Relaxed structures from a DFT study of interstitial Ru in Al4Sb3As (P-43m)

They can include metastable forms and reference structures, such as a clean host or a free molecule. Learned potentials proposed many of the starting structures, and made any amorphous part.

A periodic cell (Al48As12RuSb36, charge +2), relaxed in r2SCAN+rVV10:
97
Lattice="6.0351 12.0703 6.0351 6.0351 6.0351 -12.0703 -6.0351 12.0703 -6.0351" pbc="T T T"
Sb 0.01 15.102 -15.084
Al 1.42 16.678 -13.49
Sb 3.022 9.044 -12.065
Sb 3.01 15.102 -12.072
Sb 3.025 21.12 -12.122
As -0.026 18.077 -12.041
Al 4.602 10.642 -10.657
Al 1.443 13.506 -10.628
Al -1.48 16.617 -10.607
Al 4.591 16.64 -10.611
Al 1.426 19.524 -10.641
Al 4.622 22.715 -10.633
Sb 3.03 6.034 -9.065
Sb 6.088 9.046 -9.058
Sb 3.033 12.059 -9.059
Sb 3.029 18.116 -9.061
Sb 0.019 21.13 -9.064
Sb 6.032 21.116 -9.056
Sb 3.024 24.128 -9.064
Sb -0.006 15.073 -9.039
Sb 6.048 15.07 -9.043
Al 4.605 7.444 -7.464
Al 1.463 10.582 -7.516
Al 7.451 10.649 -7.451
Al -1.429 13.479 -7.468
Al 4.575 13.518 -7.479
Al 1.455 16.653 -7.497
Al 7.485 16.657 -7.482
Al 4.589 19.557 -7.472
Al 1.459 22.692 -7.476
Al 7.481 22.692 -7.477
Al 4.6 25.58 -7.489
As 0.029 12.043 -6.062
Sb 9.048 15.068 -6.05
Sb 3.01 27.137 -6.052
Sb 3.033 9.038 -6.043
Sb -3.015 9.066 -6.028
As 6.02 12.078 -6.016
Sb -3.023 15.078 -5.986
Sb 3.009 15.094 -6.021
As 0.016 18.112 -6.05
As 6.036 18.098 -6.036
Sb 3.019 21.125 -6.026
As 6.033 24.134 -6.035
Al 1.442 7.472 -4.594
Al -1.419 10.64 -4.618
Al 4.574 10.617 -4.58
Al -4.624 13.474 -4.625
Al 1.432 13.49 -4.613
Al 7.492 13.52 -4.576
Al 10.614 16.636 -4.591
Al -1.419 16.68 -4.618
Al 4.595 16.657 -4.579
Al 7.48 19.546 -4.589
Al 1.458 19.554 -4.58
Al 4.587 22.697 -4.579
Sb 0.005 3.009 -3.016
Sb 3.01 6.024 -3.004
Sb -0.002 9.066 -3.026
Sb -3.014 12.121 -3.018
Sb 3.009 12.081 -3.008
Ru -3.014 15.088 -3.018
Sb -0.049 15.083 -3.012
Sb 6.044 15.091 -3.017
Sb -3.014 18.049 -3.014
Sb 3.009 18.094 -3.013
Sb -0.013 21.104 -3.024
Sb 6.019 21.102 -3.026
Sb 3.005 24.139 -3.007
Al -1.475 7.503 -1.474
Al 4.593 7.484 -1.464
Al 1.443 22.672 -1.456
Al 1.414 4.606 -1.435
Al 1.461 10.604 -1.446
Al -1.409 13.477 -1.412
Al 4.6 13.521 -1.448
Al 1.439 16.679 -1.417
Al 7.492 16.662 -1.449
Al -1.419 19.533 -1.421
Al 4.582 19.546 -1.436
As -0.023 6.057 -0.025
Sb 3.029 9.034 0.011
As 0.021 12.048 0.019
As 6.036 12.063 -0.001
Sb 3.014 15.08 -0.006
As 0.026 18.125 0.024
As 6.036 18.098 -0.003
Al 1.425 7.459 1.423
Al 4.59 10.622 1.449
Al 7.482 13.511 1.444
Al 4.592 16.657 1.443
Al 1.46 13.521 1.459
Al 1.474 19.572 1.474
Sb 3.018 12.062 3.017
Sb 3.018 18.089 3.016
Al 4.578 13.52 4.577
As 6.015 12.045 6.016

A periodic cell (Al48As12RuSb36, atomic moments summing to 1.7 μB), relaxed in r2SCAN+rVV10:
97
Lattice="6.0351 12.0703 6.0351 6.0351 6.0351 -12.0703 -6.0351 12.0703 -6.0351" pbc="T T T"
Al 1.436 16.655 -13.506
Sb 3.015 15.086 -12.067
As -0.008 18.092 -12.059
Sb 3.017 21.117 -12.053
Al 4.589 10.628 -10.636
Al 1.447 13.512 -10.622
Al -1.459 16.644 -10.614
Al 4.588 16.66 -10.627
Al 1.436 19.537 -10.619
Al 4.598 22.698 -10.623
Sb 6.016 9.048 -9.051
Sb 3.023 12.067 -9.055
Sb 6.032 15.086 -9.056
Sb 3.015 18.096 -9.05
Sb 6.033 21.117 -9.053
Sb 3.017 24.134 -9.054
Sb 6.033 27.155 -9.05
Sb 0.001 15.082 -9.05
Al 4.586 7.464 -7.471
Al 1.457 10.608 -7.493
Al 7.506 10.597 -7.505
Al -1.437 13.499 -7.483
Al 4.597 13.508 -7.482
Al 1.443 16.653 -7.474
Al 7.486 16.652 -7.487
Al 4.583 19.548 -7.483
Al 1.447 22.683 -7.484
Al 7.48 22.685 -7.481
Al 4.587 25.58 -7.483
As 6.052 12.049 -6.05
Sb -3.017 15.082 -6.053
Sb -3.015 9.05 -6.037
Sb 3.02 9.046 -6.034
As -6.021 12.079 -6.021
As 0.011 12.056 -6.044
Sb 3.02 15.079 -6.039
Sb 9.054 15.087 -6.033
As -0.014 18.084 -6.018
As 6.034 18.096 -6.038
Sb 3.013 21.115 -6.032
Sb 9.052 21.117 -6.035
As 6.035 24.134 -6.034
Sb 3.014 27.149 -6.037
Al 1.448 7.477 -4.588
Al -1.436 10.62 -4.6
Al 4.596 10.618 -4.593
Al -4.568 13.535 -4.567
Al 1.452 13.5 -4.598
Al 7.485 13.507 -4.595
Al -1.47 16.632 -4.565
Al 4.587 16.648 -4.588
Al 10.629 16.658 -4.59
Al 1.44 19.543 -4.585
Al 7.482 19.546 -4.589
Al 4.585 22.686 -4.589
Sb 3.015 6.032 -3.013
Sb 6.03 9.044 -3.015
Sb 0.003 9.052 -3.021
Sb -3.018 12.05 -3.018
Sb 3.021 12.06 -3.021
Ru -3.016 15.086 -3.018
Sb 0.019 15.082 -3.019
Sb 6.039 15.08 -3.023
Sb 3.017 18.098 -3.019
Sb 9.052 18.098 -3.019
Sb 0.002 21.122 -3.016
Sb 6.033 21.115 -3.021
Sb 3.016 24.133 -3.018
Al -1.456 7.488 -1.456
Al -1.467 13.535 -1.469
Al 4.588 13.513 -1.452
Al 1.434 4.592 -1.446
Al 4.588 7.472 -1.438
Al 1.443 10.625 -1.447
Al 1.448 16.663 -1.437
Al 7.482 16.651 -1.449
Al 4.587 19.545 -1.448
Al -1.438 19.553 -1.438
Al 1.445 22.694 -1.441
As -0.008 6.04 -0.008
Sb 3.015 9.051 -0.004
As -0.014 12.08 -0.014
As 6.032 12.061 -0.001
Sb 3.018 15.081 -0.001
As 0.006 18.108 0.006
As 6.036 18.099 0
Al 1.437 7.483 1.436
Al 4.583 10.617 1.45
Al 1.442 13.513 1.442
Al 7.48 13.51 1.447
Al 4.588 16.651 1.445
Al 1.454 19.555 1.454
Sb 3.017 6.051 3.017
Sb 3.018 12.073 3.017
Sb 6.035 15.082 3.017
Sb 3.017 18.096 3.018
Al 4.592 13.513 4.593

A periodic cell (Al48As12RuSb36, charge -1, atomic moments summing to 0.9 μB), relaxed in r2SCAN+rVV10:
97
Lattice="6.0351 12.0703 6.0351 6.0351 6.0351 -12.0703 -6.0351 12.0703 -6.0351" pbc="T T T"
Al 1.443 16.656 -13.588
Sb 3.017 15.088 -12.124
As 0.016 18.095 -12.102
Sb 3.016 21.119 -12.096
As 6.025 24.156 -12.073
Al 1.482 13.507 -10.654
Al 4.569 16.65 -10.651
Al 7.42 19.554 -10.667
Al 4.644 10.568 -10.628
Al -1.425 16.65 -10.641
Al 1.45 19.549 -10.644
Al 4.57 22.7 -10.638
Al 7.46 25.636 -10.63
Sb 6.163 8.917 -9.203
Sb 3.048 12.034 -9.092
Sb 0.082 15.119 -9.086
Sb 6.011 15.069 -9.083
Sb 3.028 18.116 -9.064
Sb 8.96 18.082 -9.124
Sb -0.001 21.108 -9.056
Sb 6.017 21.137 -9.06
Sb 2.992 24.134 -9.059
Sb 9.018 24.168 -9.051
Sb 5.965 27.177 -9.079
Sb -3.008 12.096 -9
Al 7.47 10.566 -7.558
Al 4.646 7.488 -7.548
Al 1.484 10.602 -7.503
Al 4.573 13.498 -7.502
Al -1.329 13.555 -7.526
Al 7.437 16.646 -7.499
Al 1.469 16.693 -7.463
Al 4.574 19.571 -7.481
Al 10.4 19.603 -7.541
Al 1.436 22.687 -7.473
Al 7.423 22.747 -7.483
Al 4.543 25.606 -7.483
Sb 3.048 9.01 -6.073
As 6.006 12.005 -6.08
Sb -2.981 15.045 -6.059
Sb 8.953 15.015 -6.064
Sb -3.003 9.096 -6.005
Ru -2.697 12.071 -6.04
As 0.115 12.063 -6.044
Sb 3.034 15.093 -6.04
As 0.009 18.127 -6.004
As 6.019 18.11 -6.038
As 11.612 18.103 -6.036
Sb 3.009 21.132 -6.016
Sb 8.966 21.192 -6.023
As 5.985 24.171 -6.024
Al -4.624 13.22 -4.9
Al 1.484 7.443 -4.606
Al -1.325 10.579 -4.56
Al 4.572 10.589 -4.598
Al 1.479 13.522 -4.579
Al 7.415 13.456 -4.605
Al -1.452 16.637 -4.602
Al 4.581 16.665 -4.579
Al 7.451 19.564 -4.583
Al 4.56 22.713 -4.551
Al 10.392 16.599 -4.541
Al 1.423 19.611 -4.525
Sb -2.995 12.04 -3.085
Sb 3.033 5.994 -3.016
Sb 0.083 9.01 -2.999
Sb 3.037 12.062 -3.008
Sb 0.01 15.091 -3.026
Sb 6.024 15.076 -3.016
Sb -2.998 18.106 -3.023
Sb 3.013 18.12 -3.01
Sb 8.965 18.125 -2.954
Sb 6.013 21.131 -3.008
Sb 0.116 21.25 -2.878
Al 1.455 4.531 -1.451
Al -1.426 7.467 -1.46
Al -1.473 13.509 -1.507
Al -1.423 19.594 -1.474
Al 4.587 7.467 -1.445
Al 1.48 10.617 -1.424
Al 4.59 13.51 -1.427
Al 1.439 16.669 -1.446
Al 7.428 16.652 -1.403
Al 4.561 19.583 -1.427
Al 1.405 22.988 -1.144
As 0.019 6.009 -0.015
Sb 3.054 9.05 0.03
As -0.036 12.064 -0.043
As 6.038 12.065 0.026
Sb 3 15.085 -0.001
Sb 9.02 15.088 0.029
As 5.988 18.105 0.026
Al 1.458 7.465 1.436
Al 4.63 10.601 1.507
Al 7.466 13.512 1.504
Al 4.546 16.66 1.47
Sb 5.974 15.07 3.042

A periodic cell (Al48As12RuSb36, charge +1, atomic moments summing to 0.9 μB), relaxed in r2SCAN+rVV10:
97
Lattice="6.0351 12.0703 6.0351 6.0351 6.0351 -12.0703 -6.0351 12.0703 -6.0351" pbc="T T T"
Al 1.39 19.564 -16.636
Sb 0.007 15.102 -15.085
Sb 3.015 18.16 -15.084
Al 4.556 13.533 -13.529
Al 1.422 16.688 -13.499
As 5.998 12.076 -12.078
Sb 3 15.105 -12.071
As -0.041 18.09 -12.059
Sb 3.022 21.114 -12.133
Al 4.542 10.638 -10.651
Al 1.435 19.524 -10.658
Al 4.608 22.704 -10.657
Al 1.423 13.526 -10.625
Al -1.482 16.633 -10.607
Al 4.598 16.647 -10.625
Sb 5.959 9.047 -9.057
Sb 3.006 12.085 -9.058
Sb 6.058 15.067 -9.063
Sb 3.024 18.107 -9.07
Sb 0.024 21.108 -9.065
Sb 6.018 21.115 -9.072
Sb 3.026 24.125 -9.072
Sb 9.048 24.126 -9.051
Sb -3.024 12.07 -9.033
Sb -0.023 15.083 -9.032
Al 4.545 7.449 -7.468
Al 1.458 10.603 -7.5
Al 7.433 10.593 -7.509
Al 4.597 13.511 -7.494
Al 7.491 16.648 -7.489
Al 1.454 16.654 -7.492
Al 10.615 19.55 -7.484
Al 4.584 19.551 -7.483
Al 1.461 22.683 -7.485
Al 7.458 22.691 -7.492
Al 4.59 25.584 -7.493
Al -1.439 13.492 -7.448
Sb 9.055 15.061 -6.053
Sb 9.029 21.114 -6.053
As -0.002 6.03 -6.03
Sb 3.006 9.042 -6.022
Sb -3.013 9.07 -6.023
As 0.032 12.061 -6.039
As 6.037 12.055 -6.042
Sb -3.023 15.08 -5.972
Sb 3.034 15.089 -6.047
As 0.01 18.093 -6.031
As 6.036 18.093 -6.046
As 12.061 18.099 -6.031
Sb 3.021 21.119 -6.027
As 6.024 24.138 -6.035
Al 1.429 7.478 -4.573
Al 4.597 10.603 -4.589
Al -1.43 10.656 -4.602
Al 1.492 13.49 -4.606
Al 7.486 13.507 -4.592
Al -1.391 16.626 -4.566
Al 10.613 16.641 -4.594
Al 4.597 16.653 -4.587
Al 1.455 19.547 -4.579
Al 7.474 19.544 -4.595
Al 4.583 22.696 -4.577
Sb 0.015 3.008 -3.001
Sb 3.003 6.027 -2.996
Sb -0.018 9.069 -3.013
Sb 3.037 12.05 -3.009
Ru -3.012 15.081 -3.018
Sb 0.077 15.08 -3.014
Sb 6.035 15.074 -3.023
Sb -3.012 18.038 -3.02
Sb 3.036 18.111 -3.016
Sb 9.034 18.084 -3.03
Sb -0.01 21.104 -3.016
Sb 6.033 21.114 -3.023
Al 4.601 7.471 -1.452
Al -1.39 13.528 -1.469
Al 1.423 4.598 -1.413
Al 1.458 10.607 -1.443
Al 4.6 13.507 -1.444
Al 7.471 16.647 -1.447
Al 1.494 16.673 -1.422
Al -1.426 19.514 -1.435
Al 4.593 19.561 -1.434
Al 1.437 22.683 -1.442
Sb 3.026 9.027 0.007
As 0.009 12.064 -0.002
As 6.044 12.053 0.002
Sb 3.039 15.077 0.013
Sb 9.043 15.071 -0.011
As 0.037 18.108 0.007
Al 1.437 7.441 1.426
Al 4.589 10.612 1.448
Al 1.455 13.515 1.45
Al 7.484 13.509 1.451
Al 4.602 16.653 1.462
Al 1.466 19.567 1.466
Sb 3.021 12.062 3.014

A periodic cell (Al48As12RuSb36, charge +1, atomic moments summing to 0.9 μB), relaxed in r2SCAN+rVV10 with forces of up to 0.15 eV/Å left:
97
Lattice="6.0351 12.0703 6.0351 6.0351 6.0351 -12.0703 -6.0351 12.0703 -6.0351" pbc="T T T"
Sb 3.014 18.111 -15.067
Al 4.592 13.529 -13.505
Al 1.437 16.647 -13.521
Al 4.603 19.532 -13.483
Sb 3.041 9.039 -12.059
As 0.043 12.077 -12.054
As 6.032 12.065 -12.065
Sb 3.028 15.113 -12.055
As -0.027 18.09 -12.087
Sb 3.007 21.106 -12.002
Al 4.601 10.621 -10.608
Al 1.472 13.54 -10.604
Al 7.464 13.516 -10.613
Al -1.462 16.641 -10.63
Al 4.609 16.701 -10.632
Al 1.369 19.548 -10.631
Al 4.643 22.659 -10.601
Sb 2.998 18.175 -9.062
Sb 3.03 24.07 -9.05
Sb 6.021 27.135 -9.053
Sb 6.055 9.046 -9.035
Sb 3.017 12.06 -9.045
Sb 9.035 12.063 -9.034
Sb 0.012 15.105 -9.048
Sb 6.016 15.099 -9.047
Ru 3.059 21.124 -9.028
Sb 6.118 21.119 -9.046
Al 4.569 7.486 -7.497
Al 1.429 10.623 -7.488
Al -1.442 13.519 -7.493
Al 4.556 13.541 -7.488
Al 7.49 16.644 -7.482
Al 1.42 16.7 -7.462
Al 4.638 19.58 -7.506
Al 1.405 22.652 -7.513
Al 7.53 22.716 -7.453
Al 4.615 25.55 -7.463
Al 7.463 10.638 -7.446
Sb 3.019 21.122 -6.081
Sb 3.019 27.128 -6.054
Sb -3.016 9.049 -6.024
Sb 2.998 9.045 -6.044
As -0.01 12.069 -6.036
As 5.997 12.078 -6.045
Sb -3.025 15.074 -6.046
Sb 2.995 15.113 -6.034
Sb 9.063 15.056 -6.036
As -0.04 18.092 -6.016
As 6.036 18.101 -6.046
Al 1.434 7.48 -4.592
Al -1.452 10.631 -4.578
Al 4.548 10.643 -4.614
Al -4.587 13.513 -4.589
Al 1.424 13.527 -4.59
Al 7.472 13.477 -4.613
Al -1.482 16.639 -4.573
Al 10.621 16.648 -4.593
Al 4.596 16.651 -4.59
Al 1.435 19.524 -4.617
Al 7.482 19.555 -4.594
Al 4.614 22.711 -4.614
Sb -3.002 6.042 -3.016
Sb 3.002 6.019 -3.029
Sb 5.968 9.035 -3.032
Sb -0.003 9.051 -3.016
Sb 3.008 12.081 -3.024
Sb -0.022 15.084 -3
Sb 6.055 15.063 -3.031
Sb 3.023 18.106 -3.029
Sb 9.049 18.095 -3.03
Sb 0.027 21.11 -3.027
Sb 6.021 21.115 -3.03
Sb 3.027 24.131 -3.036
Al 1.461 10.608 -1.462
Al 4.594 13.514 -1.461
Al 7.485 16.649 -1.458
Al 1.455 16.651 -1.459
Al -1.432 19.539 -1.459
Al 1.463 22.688 -1.451
Al 1.436 4.583 -1.45
Al 4.551 7.453 -1.431
Al 4.584 19.554 -1.446
Sb 3.012 9.041 0.011
As 6.035 12.048 -0.019
As 0.035 12.062 -0.004
Sb 3.037 15.09 -0.009
As 0.005 18.084 -0.001
As 6.038 18.094 -0.011
As 0.008 24.124 0
Al 4.598 10.605 1.444
Al 1.491 13.495 1.424
Al 7.481 13.502 1.432
Al 4.598 16.658 1.449
Al 1.447 19.545 1.449
Sb 3.035 12.05 3.022
Sb 6.041 15.072 3.01
Al 4.6 13.509 4.585

A periodic cell (Al24As6RuSb18, charge +1, atomic moments summing to 0.9 μB), relaxed in r2SCAN+rVV10 with forces of up to 0.13 eV/Å left:
49
Lattice="-6.0351 -6.0351 6.0351 -6.0351 6.0351 6.0351 -6.0351 0 -12.0703" pbc="T T T"
Sb -9.09 0.003 -8.995
Al -7.469 1.474 -7.485
As -6.021 0 -6.07
Sb -9.047 -3.079 -6.033
As -12.074 0.004 -6.007
Sb -9.049 3.086 -6.041
Al -10.679 -4.617 -4.603
Al -7.433 -1.478 -4.612
Al -4.574 1.435 -4.613
Al -10.631 1.48 -4.588
Al -13.502 -1.442 -4.542
Sb -9.02 0.005 -3.079
Sb -12.048 -3.026 -3.018
Sb -15.121 -0.014 -2.954
Sb -3.022 -0.004 -3.018
Sb -12.09 3.022 -3.034
Al -10.562 -1.463 -1.498
Al -7.465 1.449 -1.475
Al -10.627 4.59 -1.504
Al -4.578 -1.442 -1.428
Al -13.451 1.436 -1.448
Sb -9.03 -3.043 -0.032
Ru -15.038 0.001 -0.003
As -11.991 0.001 -0.032
As -6.034 0.012 -0.003
As -0.087 -0.002 0.02
Sb -9.036 3.042 -0.05
Al -13.408 -1.443 1.426
Al -7.49 -1.439 1.421
Al -10.581 1.482 1.434
Al -7.488 4.598 1.435
Al -1.514 -1.456 1.486
Al -4.607 1.452 1.474
Sb -15.044 -0.008 2.945
Sb -12.026 -3.026 3.009
Sb -6.087 -3.006 3.028
Sb -9.048 0 3.008
Sb -12.026 3.03 3.006
Sb -6.075 3.016 3.026
Al -13.465 1.46 4.548
Al -7.533 -4.556 4.599
Al -4.631 -1.486 4.608
Al -10.609 -1.437 4.594
Al -7.491 1.435 4.607
Al -4.682 4.595 4.611
As -12.065 -0.001 6.033
Sb -9.068 -2.992 6.085
Sb -9.074 2.992 6.061
Al -10.671 1.467 7.524

A periodic cell (Al24As6RuSb18, charge +2), relaxed in HSE06:
49
Lattice="-6.0351 -6.0351 6.0351 -6.0351 6.0351 6.0351 -6.0351 0 -12.0703" pbc="T T T"
Sb -9.019 -0.015 -9.041
Al -7.461 1.426 -7.46
Al -10.601 4.564 -7.495
Sb -9.076 -3.045 -5.994
As -6.024 -0.021 -6.04
Sb -9.034 3.007 -6.024
Al -10.665 -4.647 -4.637
Al -7.471 -1.451 -4.616
Al -13.475 -1.426 -4.606
Al -10.637 1.423 -4.618
Al -4.593 1.432 -4.612
Sb -3.021 -0.011 -3.052
Sb -11.999 -3.041 -3.026
Ru -9.039 -3.027 -3.03
Sb -6.077 -3.038 -3.028
Sb -9.044 -0.055 -3.023
Sb -15.055 -0.013 -3.008
Sb -12.058 3.01 -3.027
Al -10.628 4.585 -1.454
Al -10.618 -1.446 -1.43
Al -4.599 -1.421 -1.45
Al -13.488 1.432 -1.445
Al -7.443 1.424 -1.436
Sb -9.005 -3.045 -0.067
As -12.063 -0.018 -0.005
As -5.996 0.019 0.008
Sb -9.046 3.01 -0.031
Al -13.493 -1.452 1.441
Al -7.432 -1.427 1.425
Al -10.616 1.428 1.41
Al -7.474 4.564 1.437
Al -4.545 1.458 1.469
Sb -12.055 -3.026 3.008
Sb -6.019 -3.034 3.005
Sb -9.056 -0.019 2.984
Sb -15.075 0.056 3.01
Sb -6.021 3.012 3.007
Al -7.498 1.458 4.544
Al -7.487 -4.596 4.564
Al -10.58 -1.48 4.582
Al -4.611 -1.423 4.586
Al -13.444 1.388 4.616
Sb -9.005 -3.028 6.049
As -12.021 -0.043 6.048
As -6.047 0.02 6.005
Sb -9.07 3.01 6
As -6.053 5.992 6
Al -10.585 1.439 7.483
Al -7.493 4.558 7.468

A periodic cell (Al24As6RuSb18, charge +1, net moment 1 μB), relaxed in HSE06:
49
Lattice="-6.0351 -6.0351 6.0351 -6.0351 6.0351 6.0351 -6.0351 0 -12.0703" pbc="T T T"
Al -7.492 -1.46 -10.605
Sb -9.065 -0.021 -9.025
Al -10.63 4.586 -7.465
Al -7.529 1.427 -7.438
Sb -9.079 -3.03 -5.969
As -6.053 -0.014 -6.027
Sb -9.076 3.02 -5.995
Al -10.693 -4.574 -4.558
Al -7.444 -1.486 -4.559
Al -10.655 1.424 -4.579
Al -4.595 1.443 -4.621
Sb -12.149 -3.027 -2.999
Ru -9.047 -3.019 -3.018
Sb -9.051 -0.055 -3.016
Sb -15.096 0.016 -2.984
Sb -3.006 0.017 -3.048
Sb -12.07 3.018 -2.992
Al -10.657 -1.484 -1.471
Al -7.448 1.423 -1.452
Al -4.55 -1.419 -1.446
Al -13.508 1.443 -1.411
Al -10.627 4.606 -1.437
Sb -9.023 -3.03 -0.065
As -12.051 -0.013 -0.003
As -6 0.011 0
As -0.023 -0.003 0.011
Sb -9.028 3.019 -0.036
Al -13.511 -1.43 1.443
Al -7.445 -1.439 1.419
Al -10.574 1.427 1.408
Al -7.473 4.585 1.433
Al -4.571 1.46 1.475
Sb -12.066 -3.019 2.996
Sb -6.033 -3.021 3.02
Sb -9.037 -0.022 2.994
Sb -15.087 0.06 3.018
Sb -11.987 3.009 3.004
Sb -6.034 3.029 3.02
Al -7.492 -4.58 4.584
Al -10.61 -1.46 4.574
Al -4.623 -1.436 4.621
Al -13.444 1.459 4.562
Al -7.497 1.46 4.565
Sb -9.053 -3.017 6.041
As -12.045 -0.003 6.028
As -6.069 0.011 6.04
Sb -9.05 3.019 6.034
Al -7.517 -1.421 7.486
Al -10.61 1.456 7.49

A periodic cell (Al24As6RuSb18, net moment 2 μB), relaxed in HSE06:
49
Lattice="-6.0351 -6.0351 6.0351 -6.0351 6.0351 6.0351 -6.0351 0 -12.0703" pbc="T T T"
Al -7.485 -1.447 -10.614
Sb -9.055 0 -9.046
Al -7.487 1.427 -7.461
Sb -9.055 -3.025 -6.055
As -12.061 -6.024 -6.016
As -6.056 -0.028 -6.01
Sb -9.054 3.016 -6.036
Al -10.603 -4.567 -4.559
Al -7.511 -1.484 -4.557
Al -4.597 1.429 -4.583
Al -10.633 1.453 -4.593
Sb -12.096 -3.026 -3.01
Ru -9.048 -3.017 -3.018
Sb -9.051 0.021 -3.017
Sb -3.01 0.002 -3.016
Sb -12.075 3.016 -3.012
Al -10.592 -1.483 -1.474
Al -16.655 -1.444 -1.441
Al -4.579 -1.438 -1.443
Al -13.505 1.429 -1.448
Al -7.469 1.452 -1.439
Al -10.633 4.582 -1.434
Sb -9.046 -3.026 0.021
As -12.049 -0.028 -0.018
As -6.023 0.009 0.009
Sb -9.05 3.017 0.002
Al -13.505 -1.457 1.439
Al -10.614 1.428 1.431
Al -7.483 4.59 1.445
Al -7.469 -1.441 1.451
Al -4.574 1.463 1.462
Sb -12.061 -3.019 3.018
Sb -6.033 -3.019 3.02
Sb -15.085 -0.025 3.019
Sb -9.048 0 3.014
Sb -12.041 3.011 3.014
Sb -6.034 3.028 3.02
Al -7.48 -4.586 4.591
Al -10.616 -1.446 4.584
Al -4.598 -1.439 4.589
Al -13.532 1.467 4.563
Al -7.494 1.462 4.578
Sb -9.049 -3.014 6.033
As -12.078 0.011 6.02
As -6.046 0.008 6.032
Sb -9.055 3.022 6.04
Al -7.489 -1.439 7.483
Al -10.622 1.449 7.483
Sb -9.058 0.002 9.055

A periodic cell (Al24As6RuSb18, charge -1, net moment 1 μB), relaxed in HSE06:
49
Lattice="-6.0351 -6.0351 6.0351 -6.0351 6.0351 6.0351 -6.0351 0 -12.0703" pbc="T T T"
Al -7.446 1.488 -7.562
Al -10.665 -1.48 -7.421
Sb -9.014 -3.048 -6.063
As -6.032 0.001 -6.104
Sb -8.983 3.042 -6.063
As -12.092 0.002 -5.993
Al -10.633 -4.879 -4.89
Al -4.597 1.436 -4.655
Al -7.466 -1.457 -4.633
Al -10.575 1.479 -4.633
Al -13.484 -1.483 -4.51
Sb -11.924 -3.152 -3.164
Sb -9.022 0.003 -3.056
Sb -3.089 -0.024 -3.068
Sb -12.033 3.065 -3.089
Sb -15.057 -0.002 -2.967
Al -10.593 -1.509 -1.545
Al -13.408 1.494 -1.504
Al -7.48 1.452 -1.455
Al -10.578 4.611 -1.51
Al -4.614 -1.448 -1.431
Al -16.668 -1.162 -1.141
As -11.959 -0.023 -0.058
Sb -9.031 -3.018 -0.027
Ru -14.75 0.011 0.003
As -6.046 0.023 0.034
As -0.423 0.001 0.001
Sb -9.031 3.041 -0.011
Al -10.586 1.449 1.423
Al -13.393 -1.495 1.455
Al -7.491 -1.454 1.465
Al -1.645 -1.499 1.509
Al -4.646 1.51 1.531
Al -7.459 4.553 1.499
Sb -11.997 -3.042 3.037
Sb -15.028 -0.012 2.951
Sb -9.029 0.029 3.039
Sb -12.058 3.02 2.988
Sb -6.085 -3.038 3.064
Sb -3.108 0.011 3.084
Sb -5.949 3.148 3.176
Al -13.514 1.453 4.544
Al -7.7 -4.523 4.554
Al -10.628 -1.398 4.614
Al -7.457 1.493 4.608
Sb -9.124 -2.95 6.103
As -12.113 0.004 6.053
Sb -9.152 2.951 6.055
Al -10.669 1.397 7.555

A periodic cell (Al24As6RuSb18, charge +4), relaxed in HSE06:
49
Lattice="-6.0351 -6.0351 6.0351 -6.0351 6.0351 6.0351 -6.0351 0 -12.0703" pbc="T T T"
Al -7.504 1.452 -7.537
As -5.991 0.128 -6.071
Sb -9.087 2.991 -6.086
Sb -8.927 -2.837 -6.03
As -12.099 0.005 -5.998
Al -10.608 -4.728 -4.723
Al -7.409 -1.207 -4.563
Al -10.628 1.448 -4.601
Al -4.59 1.531 -4.57
Sb -12.03 -3.128 -3.137
Sb -3.08 -0.015 -3.069
Sb -12.113 3.042 -3.067
Sb -9.09 0.06 -2.983
Al -10.583 -1.588 -1.582
Al -13.492 1.369 -1.567
Al -7.499 1.487 -1.45
Al -10.762 4.543 -1.403
Al -4.455 -1.227 -1.22
Sb -9.046 -2.969 0.047
As -11.969 0.018 0.011
As -6.114 0.039 0.037
Sb -9.014 3.111 -0.045
Ru -14.033 1.037 1.021
Al -13.498 -1.565 1.345
Al -1.515 -1.438 1.41
Al -10.441 1.435 1.41
Al -7.478 -1.437 1.508
Al -4.601 1.448 1.478
Al -7.464 4.592 1.482
Sb -12.476 2.604 2.583
Sb -6.081 -3.08 3.031
Sb -3.038 -0.041 3.034
Sb -6.061 2.998 3.019
Sb -12.082 -2.963 3.056
Sb -9.028 -0.008 3.067
Sb -14.918 0.024 3.196
Al -4.751 -1.402 4.525
Al -4.608 4.55 4.549
Al -7.552 -4.611 4.599
Al -10.608 -1.432 4.621
Al -7.47 1.451 4.592
Al -13.389 1.486 4.838
Sb -9.084 -3.047 6.04
Sb -9.103 2.963 6.021
As -6.072 5.972 5.967
As -11.989 -0.02 6.146
Al -7.482 -1.505 7.449
Al -10.588 1.446 7.562
Sb -9.045 -0.074 9.041

A periodic cell (Al24As6RuSb18, charge -2), relaxed in HSE06:
49
Lattice="-6.0351 -6.0351 6.0351 -6.0351 6.0351 6.0351 -6.0351 0 -12.0703" pbc="T T T"
Al -7.445 1.319 -7.62
Sb -9.015 -2.877 -6.054
As -5.966 -0.023 -6.118
Sb -9.062 2.664 -6.077
Al -10.653 -4.734 -4.873
Al -7.442 -1.391 -4.613
Al -10.652 1.264 -4.586
Al -4.614 1.454 -4.622
Al -13.576 -1.496 -4.469
Sb -11.978 3.079 -3.158
Sb -11.985 -3.134 -3.116
Sb -3.081 -0.026 -3.063
Sb -9.025 -0.045 -2.969
Sb -15.032 0.032 -2.831
Al -10.517 4.628 -1.579
Al -10.626 -1.524 -1.48
Al -7.475 1.488 -1.473
Al -13.359 1.644 -1.49
Al -4.613 -1.462 -1.439
Al -16.348 -1.134 -0.797
As -11.982 0.01 -0.067
Sb -9.03 -3.048 -0.012
As -6.061 0.016 0.003
As -0.344 -0.024 0.001
Sb -9.025 3.059 -0.016
Ru -14.658 0.392 0.145
Al -13.644 -1.551 1.198
Al -7.499 -1.458 1.449
Al -1.627 -1.528 1.437
Al -10.588 1.443 1.402
Al -4.701 1.52 1.509
Al -7.433 4.524 1.524
Sb -12.116 -2.961 2.93
Sb -14.99 0.053 2.901
Sb -9.037 0.023 3.022
Sb -3.134 -0.041 2.973
Sb -12.056 3.018 2.975
Sb -6.082 -3.038 3.057
Sb -5.882 3.18 3.216
Al -7.655 -4.56 4.563
Al -10.662 -1.426 4.561
Al -4.654 -1.434 4.629
Al -13.482 1.44 4.557
Al -7.451 1.504 4.555
Sb -9.156 2.91 6.032
Sb -9.15 -2.979 6.071
As -6.17 -0.057 6.067
As -12.084 -0.013 6.075
Al -10.639 1.371 7.602
